Task: estimate the r²SCAN with a full core hole result for an O atom (of a hydroxyl; neighbours Zn at 1.99 Å (which has 4 O), Ga at 2.05 Å (6 O), Zn at 2.08 Å (5 O); H at 0.969 Å; 0.97 Å from the defect) at interstitial H (charge +1; as a hydroxyl; nearest metals Zn at 2.3 Å, Ga at 2.5 Å, Zn at 2.5 Å, In at 2.7 Å and Ga at 2.9 Å) in amorphous In-Ga-Zn oxide (In:Ga:Zn = 2:1:2) (remark: such values missed their lab check; a learned potential made the glass).
Answer: chemical shift of the O K absorption edge onset vs. the same atom with the defect absent 1.05 eV and change in oxygen K-edge X-ray absorption centroid energy from that of the same atom without the defect 0.79 eV

Q: What does r²SCAN with half a core hole give for an O atom (neighbours Ga at 1.83 Å (which has 4 O), Ga at 1.88 Å (4 O), Ga at 1.92 Å (4 O); 2.42 Å from the defect) at an O vacancy (charge +2; the missing O was bonded to 3 Ga; nearest metals Ga at 2.2 Å, Ga at 2.6 Å, Ga at 2.9 Å, Ga at 3.1 Å and Ga at 3.1 Å) in In-Ga-O in the amorphous phase (In:Ga at. ratio 1:5) (remark: such values missed their lab check; a learned potential made the glass)?
A: The chemical shift of the O K absorption edge onset vs. the same atom with the defect absent is 0.15 eV and the change in oxygen K-edge X-ray absorption centroid energy from that of the same atom without the defect is 0.04 eV.

Q: What does r²SCAN with a full core hole give for an O atom (of a hydroxyl; neighbours Ga at 1.92 Å (which has 5 O), In at 2.08 Å (5 O); H at 0.980 Å; 0.98 Å from the defect) at interstitial H (charge +1; as a hydroxyl; nearest metals Zn at 2.3 Å, Ga at 2.5 Å, In at 2.6 Å, In at 3.4 Å and In at 3.4 Å) in amorphous In-Ga-Zn-O (In:Ga:Zn = 4:1:1) (remark: such values missed their lab check; a learned potential made the glass; includes a lasting rearrangement of the glass)?
A: The chemical shift of the O K absorption edge onset vs. the same atom with the defect absent is 2.11 eV and the change in oxygen K-edge X-ray absorption centroid energy from that of the same atom without the defect is 1.14 eV.

Q: What does r²SCAN with a full core hole give for an O atom (neighbours Zn at 2.02 Å (which has 3 O), Zn at 2.05 Å (4 O), Zn at 2.08 Å (4 O), Zn at 2.11 Å (4 O), Zn at 2.17 Å (4 O); 2.75 Å from the defect) at an O vacancy (charge 0; the missing O was bonded to 4 Zn; nearest metals Zn at 1.7 Å, Zn at 1.8 Å, Zn at 1.9 Å, Zn at 2.1 Å and Zn at 3.2 Å) in In-Zn-O in the amorphous phase (In:Zn at. ratio 1:5) (remark: such values missed their lab check; a learned potential made the glass; it may ionize in a larger cell)?
A: The chemical shift of the O K absorption edge onset vs. the same atom with the defect absent is -0.33 eV and the change in oxygen K-edge X-ray absorption centroid energy from that of the same atom without the defect is -0.06 eV.

Q: What does LAK with a full core hole on r²SCAN geometries give for an O atom (neighbours Ga at 1.93 Å (which has 4 O), Ga at 2.01 Å (4 O), Zn at 2.10 Å (4 O), Zn at 2.12 Å (4 O); 2.54 Å from the defect) at an O vacancy (charge +2; the missing O was bonded to 2 Ga and 1 Zn; nearest metals Ga at 2.0 Å, Ga at 2.4 Å, Zn at 2.9 Å, Ga at 3.0 Å and Zn at 3.7 Å) in amorphous Ga-Zn oxide (Ga:Zn = 2:1) (remark: such values missed their lab check; a learned potential made the glass; includes a lasting rearrangement of the glass)?
A: The chemical shift of the O K absorption edge onset vs. the same atom with the defect absent is 0.25 eV and the change in oxygen K-edge X-ray absorption centroid energy from that of the same atom without the defect is -0.30 eV.

Task: estimate the r²SCAN with half a core hole result for an O atom (neighbours Ga at 1.81 Å (which has 4 O), Zn at 1.91 Å (4 O), Zn at 1.96 Å (4 O); 2.28 Å from the defect) at an O vacancy (charge +2; the missing O was bonded to 2 Ga and 1 Zn; nearest metals Ga at 2.0 Å, Ga at 2.1 Å, Zn at 2.1 Å, Ga at 2.2 Å and Ga at 3.2 Å) in Ga-Zn-O in the amorphous phase (Ga:Zn at. ratio 1:1) (remark: such values missed their lab check; a learned potential made the glass; includes a lasting rearrangement of the glass).
Answer: chemical shift of the O K absorption edge onset vs. the same atom with the defect absent -0.99 eV and change in oxygen K-edge X-ray absorption centroid energy from that of the same atom without the defect 0.05 eV

Task: estimate the LAK with a full core hole on r²SCAN geometries result for an O atom (of a hydroxyl; neighbours In at 2.12 Å (which has 5 O), In at 2.14 Å (5 O), In at 2.63 Å (6 O); H at 0.991 Å; 0.99 Å from the defect) at interstitial H (charge +1; as a hydroxyl; nearest metals Ga at 2.6 Å, In at 2.7 Å, In at 2.8 Å, In at 2.9 Å and Zn at 3.3 Å) in amorphous In-Ga-Zn oxide (In:Ga:Zn = 5:1:6) (remark: such values missed their lab check; a learned potential made the glass).
Answer: chemical shift of the O K absorption edge onset vs. the same atom with the defect absent 2.30 eV and change in oxygen K-edge X-ray absorption centroid energy from that of the same atom without the defect 1.32 eV

Task: estimate the LAK with a full core hole on r²SCAN geometries result for an O atom (of a hydroxyl; neighbours Ga at 1.97 Å (which has 5 O), Ga at 1.99 Å (6 O); H at 0.970 Å; 0.97 Å from the defect) at interstitial H (charge +1; as a hydroxyl; nearest metals Ga at 2.5 Å, Ga at 2.5 Å, Ga at 2.7 Å, Ga at 3.3 Å and Ga at 3.5 Å) in In-Ga-O in the amorphous phase (In:Ga at. ratio 1:2) (remark: such values missed their lab check; a learned potential made the glass).
Answer: chemical shift of the O K absorption edge onset vs. the same atom with the defect absent 1.20 eV and change in oxygen K-edge X-ray absorption centroid energy from that of the same atom without the defect 0.71 eV

Q: What does r²SCAN with half a core hole give for an O atom (neighbours Ga at 1.92 Å (which has 3 O), In at 2.19 Å (6 O), In at 2.21 Å (5 O), In at 2.42 Å (6 O); 2.7 Å from the defect) at an O vacancy (charge 0; the missing O was bonded to 2 In and 2 Ga; nearest metals Ga at 1.6 Å, Ga at 1.7 Å, In at 2.6 Å, In at 2.8 Å and Ga at 3.4 Å) in In-Ga-O in the amorphous phase (In:Ga at. ratio 2:1) (remark: such values missed their lab check; a learned potential made the glass; includes a lasting rearrangement of the glass)?
A: The chemical shift of the O K absorption edge onset vs. the same atom with the defect absent is -0.55 eV and the change in oxygen K-edge X-ray absorption centroid energy from that of the same atom without the defect is -0.01 eV.

Q: What does r²SCAN with a full core hole give for an O atom (neighbours Ga at 1.89 Å (which has 4 O), Ga at 1.93 Å (4 O), Ga at 1.94 Å (4 O); 2.22 Å from the defect) at an O vacancy (charge +2; the missing O was bonded to 3 Ga; nearest metals Ga at 2.2 Å, Ga at 2.3 Å, Ga at 2.4 Å, Ga at 2.9 Å and Ga at 3.3 Å) in Ga-Zn-O in the amorphous phase (Ga:Zn at. ratio 5:1) (remark: such values missed their lab check; a learned potential made the glass)?
A: The chemical shift of the O K absorption edge onset vs. the same atom with the defect absent is 0.33 eV and the change in oxygen K-edge X-ray absorption centroid energy from that of the same atom without the defect is -0.47 eV.

Task: estimate the r²SCAN with half a core hole result for an O atom (neighbours Ga at 1.82 Å (which has 4 O), Ga at 1.86 Å (4 O), Zn at 1.91 Å (3 O); 3.62 Å from the defect) at an O vacancy (charge 0; the missing O was bonded to 2 Ga and 1 Zn; nearest metals Ga at 0.9 Å, Ga at 2.0 Å, Zn at 2.2 Å, Zn at 2.9 Å and Ga at 3.2 Å) in amorphous In-Ga-Zn-O (In:Ga:Zn = 2:3:1) (remark: such values missed their lab check; a learned potential made the glass; includes a lasting rearrangement of the glass).
Answer: chemical shift of the O K absorption edge onset vs. the same atom with the defect absent 0.07 eV and change in oxygen K-edge X-ray absorption centroid energy from that of the same atom without the defect -0.06 eV

Q: What does r²SCAN with half a core hole give for an O atom (of a hydroxyl; neighbours Zn at 1.96 Å (which has 4 O), In at 2.03 Å (4 O); H at 0.993 Å; 0.99 Å from the defect) at interstitial H (charge +1; as a hydroxyl; nearest metals Zn at 2.5 Å, Ga at 2.7 Å, In at 2.8 Å, Zn at 3.0 Å and Zn at 3.1 Å) in amorphous In-Ga-Zn oxide (In:Ga:Zn = 1:3:6) (remark: such values missed their lab check; a learned potential made the glass)?
A: The chemical shift of the O K absorption edge onset vs. the same atom with the defect absent is 1.44 eV and the change in oxygen K-edge X-ray absorption centroid energy from that of the same atom without the defect is 1.79 eV.

Q: What does LAK with a full core hole on r²SCAN geometries give for an O atom (of a hydroxyl; neighbours Ga at 1.98 Å (which has 5 O), In at 2.03 Å (4 O); H at 0.990 Å; 0.99 Å from the defect) at interstitial H (charge +1; as a hydroxyl; nearest metals In at 2.4 Å, Ga at 2.4 Å, Ga at 2.5 Å, In at 2.6 Å and In at 3.8 Å) in In-Ga-O in the amorphous phase (In:Ga at. ratio 1:1) (remark: such values missed their lab check; a learned potential made the glass)?
A: The chemical shift of the O K absorption edge onset vs. the same atom with the defect absent is 1.79 eV and the change in oxygen K-edge X-ray absorption centroid energy from that of the same atom without the defect is 1.01 eV.

Q: What does r²SCAN with a full core hole give for an O atom (of a hydroxyl; neighbours Zn at 2.09 Å (which has 4 O), In at 2.28 Å (6 O), In at 2.52 Å (6 O); H at 0.977 Å; 0.98 Å from the defect) at interstitial H (charge +1; as a hydroxyl; nearest metals Zn at 2.4 Å, Zn at 2.6 Å, In at 2.7 Å, Ga at 3.0 Å and In at 3.0 Å) in non-crystalline InGaZnO$_{4}$ formed by cooling at 270 kelvin per picosecond (remark: such values missed their lab check; a learned potential made the glass; includes a lasting rearrangement of the glass)?
A: The chemical shift of the O K absorption edge onset vs. the same atom with the defect absent is 1.25 eV and the change in oxygen K-edge X-ray absorption centroid energy from that of the same atom without the defect is 0.58 eV.

Q: What does LAK with a full core hole on r²SCAN geometries give for an O atom (neighbours In at 2.07 Å (which has 5 O), In at 2.13 Å (5 O), In at 2.17 Å (5 O), In at 2.42 Å (6 O); 3.99 Å from the defect) at an O vacancy (charge +2; the missing O was bonded to 2 In and 1 Zn; nearest metals Zn at 1.5 Å, In at 2.1 Å, Zn at 2.7 Å, In at 2.9 Å and Zn at 3.1 Å) in In-Zn-O in the amorphous phase (In:Zn at. ratio 2:1) (remark: such values missed their lab check; a learned potential made the glass)?
A: The chemical shift of the O K absorption edge onset vs. the same atom with the defect absent is -0.47 eV and the change in oxygen K-edge X-ray absorption centroid energy from that of the same atom without the defect is -0.24 eV.

Q: What does r²SCAN with half a core hole give for an O atom (neighbours Zn at 1.93 Å (which has 4 O), Zn at 1.94 Å (4 O), Zn at 1.96 Å (4 O), Zn at 2.06 Å (5 O); 3.55 Å from the defect) at an O vacancy (charge 0; the missing O was bonded to 4 Zn; nearest metals Zn at 1.5 Å, Zn at 1.6 Å, Zn at 2.3 Å, Zn at 2.4 Å and Zn at 3.6 Å) in Ga-Zn-O in the amorphous phase (Ga:Zn at. ratio 1:5) (remark: such values missed their lab check; a learned potential made the glass)?
A: The chemical shift of the O K absorption edge onset vs. the same atom with the defect absent is -0.22 eV and the change in oxygen K-edge X-ray absorption centroid energy from that of the same atom without the defect is 0.21 eV.

Q: What does r²SCAN with a full core hole give for an O atom (neighbours Ga at 1.81 Å (which has 4 O), Zn at 2.00 Å (4 O), In at 2.08 Å (5 O); 2.46 Å from the defect) at an O vacancy (charge +2; the missing O was bonded to 1 In, 1 Ga and 1 Zn; nearest metals In at 2.2 Å, Ga at 2.5 Å, Zn at 2.7 Å, Zn at 2.7 Å and In at 3.5 Å) in amorphous In-Ga-Zn oxide (In:Ga:Zn = 3:2:1) (remark: such values missed their lab check; a learned potential made the glass)?
A: The chemical shift of the O K absorption edge onset vs. the same atom with the defect absent is 0.40 eV and the change in oxygen K-edge X-ray absorption centroid energy from that of the same atom without the defect is -0.16 eV.

Q: What does LAK with a full core hole on r²SCAN geometries give for an O atom (neighbours Zn at 1.86 Å (which has 3 O), Zn at 1.95 Å (4 O), Zn at 2.02 Å (4 O), Zn at 2.12 Å (5 O); 2.69 Å from the defect) at an O vacancy (charge +2; the missing O was bonded to 1 In and 3 Zn; nearest metals Zn at 2.2 Å, Zn at 2.4 Å, Zn at 2.4 Å, In at 2.6 Å and Zn at 3.1 Å) in amorphous In-Zn oxide (In:Zn = 1:3) (remark: such values missed their lab check; a learned potential made the glass)?
A: The chemical shift of the O K absorption edge onset vs. the same atom with the defect absent is -0.31 eV and the change in oxygen K-edge X-ray absorption centroid energy from that of the same atom without the defect is 0.56 eV.

Task: estimate the r²SCAN with a full core hole result for an O atom (of a hydroxyl; neighbours In at 2.18 Å (which has 6 O), In at 2.20 Å (6 O), In at 2.24 Å (6 O); H at 1.022 Å; 1.02 Å from the defect) at interstitial H (charge +1; as a hydroxyl; nearest metals In at 2.4 Å, In at 2.4 Å, In at 2.8 Å, In at 2.9 Å and In at 2.9 Å) in In-Ga-O in the amorphous phase (In:Ga at. ratio 3:1) (remark: such values missed their lab check; a learned potential made the glass).
Answer: chemical shift of the O K absorption edge onset vs. the same atom with the defect absent 1.31 eV and change in oxygen K-edge X-ray absorption centroid energy from that of the same atom without the defect 1.50 eV

Q: What does LAK with a full core hole on r²SCAN geometries give for an O atom (neighbours Zn at 2.03 Å (which has 4 O), In at 2.18 Å (4 O), In at 2.42 Å (5 O), In at 2.42 Å (6 O); 2.07 Å from the defect) at an O vacancy (charge +2; the missing O was bonded to 1 In and 2 Zn; nearest metals Zn at 2.0 Å, Zn at 2.1 Å, In at 2.2 Å, Zn at 3.4 Å and Zn at 3.6 Å) in amorphous In-Zn oxide (In:Zn = 1:1) (remark: such values missed their lab check; a learned potential made the glass)?
A: The chemical shift of the O K absorption edge onset vs. the same atom with the defect absent is -1.24 eV and the change in oxygen K-edge X-ray absorption centroid energy from that of the same atom without the defect is -0.76 eV.

Task: estimate the LAK with a full core hole on r²SCAN geometries result for an O atom (of a hydroxyl; neighbours Ga at 1.99 Å (which has 6 O), In at 2.21 Å (5 O), In at 2.51 Å (6 O); H at 0.982 Å; 0.98 Å from the defect) at interstitial H (charge +1; as a hydroxyl; nearest metals Ga at 2.4 Å, In at 2.6 Å, In at 2.7 Å, Zn at 2.8 Å and In at 3.0 Å) in amorphous In-Ga-Zn-O (In:Ga:Zn = 3:1:1) (remark: such values missed their lab check; a learned potential made the glass).
Answer: chemical shift of the O K absorption edge onset vs. the same atom with the defect absent 2.06 eV and change in oxygen K-edge X-ray absorption centroid energy from that of the same atom without the defect 0.82 eV

Task: estimate the r²SCAN with a full core hole result for an O atom (neighbours Ga at 1.93 Å (which has 3 O), Zn at 2.06 Å (5 O), In at 2.11 Å (6 O), In at 2.30 Å (6 O); 3.07 Å from the defect) at an O vacancy (charge 0; the missing O was bonded to 1 In, 1 Ga and 1 Zn; nearest metals Ga at 1.7 Å, Zn at 1.9 Å, In at 2.4 Å, Zn at 3.0 Å and Zn at 3.5 Å) in amorphous In-Ga-Zn-O (In:Ga:Zn = 4:2:3) (remark: such values missed their lab check; a learned potential made the glass).
Answer: chemical shift of the O K absorption edge onset vs. the same atom with the defect absent -0.31 eV and change in oxygen K-edge X-ray absorption centroid energy from that of the same atom without the defect 0.07 eV

Task: estimate the r²SCAN with half a core hole result for an O atom (neighbours Ga at 1.85 Å (which has 3 O), Zn at 1.93 Å (5 O), In at 2.07 Å (5 O); 2.33 Å from the defect) at an O vacancy (charge 0; the missing O was bonded to 1 In and 2 Ga; nearest metals Ga at 1.1 Å, Ga at 1.7 Å, In at 2.6 Å, In at 3.0 Å and Zn at 3.3 Å) in amorphous In-Ga-Zn-O (In:Ga:Zn = 2:1:1) (remark: such values missed their lab check; a learned potential made the glass).
Answer: chemical shift of the O K absorption edge onset vs. the same atom with the defect absent -1.24 eV and change in oxygen K-edge X-ray absorption centroid energy from that of the same atom without the defect 0.30 eV

Q: What does LAK with a full core hole on r²SCAN geometries give for an O atom (neighbours Zn at 1.82 Å (which has 3 O), Zn at 1.93 Å (4 O), Zn at 1.95 Å (5 O); 3.61 Å from the defect) at an O vacancy (charge +2; the missing O was bonded to 2 Ga and 2 Zn; nearest metals Zn at 2.1 Å, Ga at 2.5 Å, Ga at 2.6 Å, Ga at 2.6 Å and Zn at 2.7 Å) in Ga-Zn-O in the amorphous phase (Ga:Zn at. ratio 1:2) (remark: such values missed their lab check; a learned potential made the glass)?
A: The chemical shift of the O K absorption edge onset vs. the same atom with the defect absent is -0.31 eV and the change in oxygen K-edge X-ray absorption centroid energy from that of the same atom without the defect is 0.50 eV.